DFT results

- Heusler AlCo2Nb (Fm-3m): WC ΔE_f -0.5 eV/atom
- CuAgAlFeS4 (P2), 2 + 2 superlattice: DFT-r2SCAN (remark: not the ground state) total magnetic moment per atom 0.6 μ_B/atom